First-principles data

- tetragonal MgPt<sub>5</sub>Ga (space group P4/mmm, tetragonal), B<sub>i</sub>[0] center, 28-atom simulation cell: r2SCAN+SOC density of states N(E) averaged over approximately E<sub>F</sub> ± 0.4 eV 0.607 states/eV per atom
- tetragonal SrIr<sub>2</sub>In<sub>2</sub> (space group P4/nmm, tetragonal): DFT-r2SCAN density of states N(E) averaged over approximately E<sub>F</sub> ± 0.2 eV 0.390 states/eV per atom
- monoclinic Ba<sub>2</sub>SiS<sub>4</sub> (space group P2<sub>1</sub>/m, monoclinic): DFT-r2SCAN calculated largest gap near E<sub>F</sub> 3.569 eV, calculated energy of the lowest unoccupied state relative to the highest occupied state 3.569 eV
- tetragonal MgRh<sub>2</sub>Al (space group P4/mmm, tetragonal), (110) surface, 8.5 Å thick film: DFT-r2SCAN surface formation energy 2.1 J/m²
- orthorhombic ordered Cd<sub>0.75</sub>Hg<sub>0.25</sub>Se (space group Pmc2<sub>1</sub>, orthorhombic), (010) surface, 14.9 Å thick film: PET-OMAD-S (machine-learned potential) surface formation energy 0.2 J/m²
- Sn3Te2S2 (space group P-1), Se substituting for Te, 1 in 10: rev-vdW-DF2 (remark: doubtful: it includes the strain energy of another functional's geometry) energy of substitution -0.2 eV
- Hf2Al5Ga (space group C222): BEEF-vdW formation enthalpy -0.4 eV per atom
- orthorhombic Cs<sub>2</sub>AgAs (space group Cmcm, orthorhombic): optB88-vdW (remark: doubtful: it includes the strain energy of another functional's geometry) formation enthalpy -0.5 eV per atom
- Lu<sub>2</sub>Ir<sub>2</sub>O<sub>7</sub> pyrochlore, Lu<sub>Ir</sub>[0] center, 44-atom simulation cell: optPBE-vdW density of states N(E) averaged over approximately E<sub>F</sub> ± 0.4 eV 0.443 states/eV per atom
- orthorhombic KAu<sub>3</sub>Sn<sub>3</sub> (space group Pmmn, orthorhombic), (100) surface, 7.0 Å thick film: vdW-DF-C09 (remark: doubtful: the k-mesh, or the interpolation on it, may be too coarse) density of states N(E) averaged over approximately E<sub>F</sub> ± 0.2 eV 0.346 states/eV per atom
- orthorhombic TiV<sub>2</sub>C<sub>2</sub> (space group Immm, orthorhombic): MACE-MPA-0 (machine-learned potential) (remark: without LO-TO splitting) highest-frequency Γ mode without LO–TO splitting 655 cm⁻¹
- Ti3In (space group Fm-3m), neutral In-on-Ti antisite (next to 4 In and 4 Ti), 32-atom cell, Ti-rich: DFT-HSE06 (remark: doubtful: it includes the strain energy of another functional's geometry) defect formation energy 0.8 eV
- trigonal Pb<sub>3</sub>Hf<sub>2</sub>SnO<sub>9</sub> (space group P3m1, trigonal), Au<sub>Pb</sub> center (site 3 of 3), 1/9 substitution: WC total magnetic moment per cell 1 μB, largest local spin magnetic moment μ<sub>spin</sub> 0.440 μB
- cubic YbIr (space group Pm-3m, cubic): r2SCAN+SOC Fermi velocity averaged over the Fermi surface 0.807 10⁵ m/s
- Rh2CuAl8 (space group C2/m), (010) surface, 6.8 Å film: DFT (LDA) work function φ 4.6 eV
- RbZn2BO3Br2 (space group R32), Se substituting for Br, 1 in 8: r2SCAN+D4 total magnetic moment per cell 1 μB, largest local spin magnetic moment μ<sub>spin</sub> 0.523 μB
- monoclinic W<sub>2</sub>SnS<sub>5</sub>Te (space group Cm, monoclinic): r2SCAN+rVV10 m<sub>h</sub>* (harmonic average over directions) 0.527 m_e
- monoclinic KEuPdO<sub>3</sub> (space group C2/m, monoclinic), (100) surface, 6.3 Å thick film: DFT-HSE06 calculated band gap 1.7 eV
- triclinic Bi<sub>5</sub>Sb<sub>3</sub>O<sub>14</sub> (space group P-1, triclinic): DFT-r2SCAN calculated band gap 1.7 eV
- TiSe (space group Pnma): DFT-r2SCAN formation enthalpy -1.3 eV per atom [experiment: TiSe (phase not stated): formation enthalpy = -222 kJ/mol (298.15 K, provisional value, uncertainty 42 kJ/mol, phase homogeneity range uncertain, calorimetry)]
- Rh<sub>2</sub>O<sub>3</sub>(II), (010) surface, 5.2 Å thick film: DFT-r2SCAN calculated band gap 0.0 eV [experiment: bulk Rh2O3 (I, R-3c): band gap = 1.4 eV]
- MnCo3Ni4Al8 (space group I4/mmm): DFT-r2SCAN (remark: doubtful) bulk modulus B<sub>0</sub> 166 GPa
- monoclinic Sr<sub>6</sub>N<sub>2</sub>OF<sub>3</sub> (space group C2/m, monoclinic): SCAN+rVV10 density of states N(E) averaged over approximately E<sub>F</sub> ± 0.4 eV 0.256 states/eV per atom
- trigonal Na<sub>2</sub>BaMgP<sub>2</sub>O<sub>8</sub> (space group P-3, trigonal), S<sub>O</sub> center (5-fold site), 1/24 substitution: DFT-HSE06 calculated largest gap near E<sub>F</sub> 6.002 eV, calculated energy of the lowest unoccupied state relative to the highest occupied state 6.002 eV